Simulation summary

compound & symmetry & case & theory & result & expt. \\
\hline
omeiite (OsAs2) & Pnnm & - & HSE06 & calculated band gap 1.27 eV & band gap = 0.9 eV (C18) \\
Na-Pa-Pd compound NaPaPd6 & P4/mmm, #123 & - & r2SCAN & density 11.19 g/cm³; energy above competing phases -51 meV/atom; cohesive energy 4.59 eV/atom; states at Fermi level 0.34 per eV per atom & - \\
cadmium indium oxide (CdInO2) & R-3m, #166 & - & r2SCAN & volume 14.1 Å³ per atom & - \\
sulvanite-type copper vanadium telluride & - & - & DD-r2SCANH with spin-orbit coupling & excess of the least direct gap over the band gap by DD-r2SCANH 0.30 eV & - \\
In14CrGe6S28 & P-1 & (011) surface & r2SCAN & surface energy 0.27 J/m² & - \\
yttrium aluminum telluride (YAl3Te6) & P-31c, #163 & (3-1-21) surface plane & r2SCAN+rVV10 & surface energy 0.34 J/m² & - \\
titanium vanadium oxide (TiV9O25) & P-1, #2 & - & r2SCAN+U & density 3.43 g/cm³; energy above competing phases 50 meV/atom & - \\
BiZrO4 & P-1 & - & HSE06 & calculated band gap 2.51 eV & - \\
NaGaTe2 & I4/mcm & - & r2SCAN+rVV10 & shear modulus 11 GPa; Young's modulus 28 GPa & - \\
Ru-Pt compound RuPt4 & R-3m, #166 & - & r2SCAN & density 19.58 g/cm³; cohesive energy 5.80 eV/atom; states at Fermi level 1.381 per eV per atom & - \\
Sr2ZnO2Se & R3m & - & r2SCAN & net moment 0.00 μB per atom & - \\
AgGeTeO6(0 0 1) slab & C2, #5 & on: cation & r2SCAN & adsorption energy of H2O on a metal or metalloid ion -0.88 eV; adsorption energy of NH3 on a metal or metalloid ion -1.19 eV; adsorption energy of H2O on a metal or metalloid ion less that of NH3 0.31 eV & - \\
titanium platinum silicide (TiPtSi) & F-43m, #216 & - & r2SCAN & density 8.91 g/cm³; energy above competing phases 12 meV/atom; cohesive energy 6.07 eV/atom & - \\
cesium hafnium tungsten oxide (Cs2HfW3O12) & P4_332, #212 & (1 0 0) surface plane & r2SCAN & ionization potential 6.72 eV & - \\
Ta-Pt-Al compound TaPtAl & Imma, #74 & - & r2SCAN & net moment 0.00 μB per atom & - \\
ordered Ga0.2Al0.8As0.5P0.5 & P-4m2, #115 & - & HSE06 & volume 21.7 Å³ per atom & - \\
sodium actinium sulfide (NaAcS2) & R-3m, #166 & - & r2SCAN & energy of formation -2.10 eV per atom & - \\
strontium zinc silicide (Sr4Zn3Si20) & Pm-3n, #223 & (1 0 0) surface plane & r2SCAN & surface energy 1.00 J/m² & - \\
TiMnP & Pnma & - & r2SCAN & bulk modulus 165 GPa & - \\
Li-Ru-Al compound Li2RuAl & F-43m, #216 & - & r2SCAN & density 4.46 g/cm³; energy above competing phases 202 meV/atom; cohesive energy 3.42 eV/atom; states at Fermi level 0.35 per eV per atom & - \\
Ca3Cu2O4Cl2 & I4/mmm, #139 & - & r2SCAN+rVV10 & mean surface energy of the equilibrium shape 0.52 J/m²; share of the equilibrium shape on its main form of face 68 %; flatness of the equilibrium shape 4.2; elongation of the equilibrium shape 1; sphericity of the equilibrium shape 0.66; formation energy of a 5 nm particle -2.206 eV per atom & - \\
tungsten sulfide (W9S16) & Cmcm, #63 & - & r2SCAN+rVV10 & volume 18.9 Å³ per atom & - \\
strontium iridium silicide (SrIrSi4) & Pmma, #51 & (0 1 1) surface plane & PBEsol & work function 3.29 eV & - \\
scandium zirconium germanide (ScZr2Ge3) & Cmcm, #63 & - & r2SCAN & mean energy of a set of vacancies 1.70 eV & - \\
tantalum aluminum carbide (Ta3Al2C) & P4_132, #213 & - & r2SCAN & volume 14.7 Å³ per atom & - \\
NiAs-type BaO & P63/mmc & - & r2SCAN & electrons' distance to the next band at their edge 1.81 eV; holes' least distance to the next band, among the states near their edge 0.42 eV; hole mass in the lightest direction 1.60 mₑ; hole mass in the heaviest direction 1.84 mₑ; distance from the holes' edge to the other spin's 0.00 eV; holes' distance to the next band at their edge 0.86 eV & - \\
Cs-Au-Tl-In compound CsAuTlIn3 & P4/nmm, #129 & - & r2SCAN+rVV10 & mean surface energy of the equilibrium shape 0.27 J/m²; share of the equilibrium shape on its main form of face 62 %; flatness of the equilibrium shape 2.88; elongation of the equilibrium shape 1; sphericity of the equilibrium shape 0.73; formation energy of a 5 nm particle -0.156 eV per atom & - \\
cobalt nickel beryllium boride (CoNiBeB) & F-43m, #216 & - & r2SCAN & largest atomic moment 0.82 μB; magnetisation 0.00 T; size of the spin polarisation at Fermi level 0.00 %; lead of parallel spins over the best other order -37 meV per magnetic atom & - \\
Sr-Mg-Ni compound SrMg2Ni9 & P4/mbm, #127 & - & r2SCAN & density 6.82 g/cm³; energy above competing phases 12 meV/atom; cohesive energy 4.01 eV/atom; states at Fermi level 0.53 per eV per atom & - \\
In13Ga3Sb22 & P3m1 & no spin & r2SCAN+rVV10 & volume 32.9 Å³ per atom & - \\
Sr6YAl(BO3)6 & R-3, #148 & - & r2SCAN & density 4.25 g/cm³; energy above competing phases -20 meV/atom; cohesive energy 6.49 eV/atom & - \\
zirconium copper sulfide (Zr3CuS) & Cmcm, #63 & - & r2SCAN & density 6.39 g/cm³; energy above competing phases 18 meV/atom; cohesive energy 5.59 eV/atom; states at Fermi level 0.97 per eV per atom & - \\